Q: What does PBE0-D3(BJ) on r²SCAN+rVV10 geometries give for the reaction Zn-O + NH3 → Zn-NH2 + H-O of one molecule with one Zn-O bond in InGaZnO4 glass (representative site with a 1.97 Å Zn–O bond, target Zn bound to 5 O, leaving O bound to 1 Ga, 1 Zn and 1 In inclined at 99° and 126° to the bond) (remark: a learned potential made the glass)?
A: The theoretical gap of the cell at Γ (before the molecule comes) is 3.24 eV and the theoretical gap of the cell at Γ (with the molecule beside it, before it reacts) is 3.30 eV.

Q: What does PBE0-D3(BJ) on r²SCAN+rVV10 geometries give for the reaction Ti-O + CH3OH → Ti-OCH3 + H-O of one molecule with one Ti-O bond in TiO2 glass (attack on Ti bonded to 6 O, cleaving one typical 1.97 Å bond to O that links 3 Ti, at 102° and 145° to that bond) (remark: a learned potential made the glass; the attacked bond doesn't fully break)?
A: The theoretical gap of the cell at Γ (at the transition state) is 4.66 eV and the theoretical gap of the cell at Γ (in the product) is 4.63 eV.

Task: estimate the PBE0-D3(BJ) on r²SCAN+rVV10 geometries result for the reaction Zn-O + CH3OH → Zn-OCH3 + H-O of one molecule with one Zn-O bond in Zn2SiO4 glass (one scissile bond of 1.94 Å picked for a low-energy TS, attacked Zn centre bearing 4 O, departing O bearing 1 Si and 2 Zn at 91° and 164° to the scissile bond) (remark: a learned potential made the glass).
Answer: theoretical gap of the cell at Γ (before the molecule comes) 4.80 eV and theoretical gap of the cell at Γ (with the molecule beside it, before it reacts) 4.94 eV

Task: estimate the r²SCAN+rVV10 result for the reaction Si-O + CH3OH → Si-OCH3 + H-O of one molecule with one Si-O bond in HfSiO4 glass (Si–O scission at a site chosen as representative, 1.63 Å bond, target Si bound to 4 O, leaving-group O shared by 1 Si and 1 Hf with a bridging angle of 137°) (remark: a learned potential made the glass; the attacked bond doesn't fully break).
Answer: theoretical gap of the cell at Γ (in the product) 4.62 eV